Computed values

bare (110)-oriented molybdenum surface, Cl atom (bonded to Ti, and to Mo of the surface; one of 2 alike) of intact adsorbed TiCl4, adsorbed at a surface density of 0.89 × 10¹⁴ per cm²
functional: PBEsol ΔSCF on r2SCAN+rVV10 geometries
remark: its lab check passed, but had no case like this; partly dissociated, with a bond stretched by over 18%; at best metastable, as a reacted form is lower
Cl 2p3/2 binding energy (referenced to the Fermi level, calibrated to one measured line): 198.94 eV